With r2SCAN meta-GGA, we obtain for O impurity at the (21$\bar{3}$1) twin boundary of hcp Ru (1 solute atom per 0.93 nm²) (remark: this method missed its lab check) an impurity segregation energy at the preferred site with respect to an interstitial position in bulk Ru (negative = exothermic) of -2.07 eV.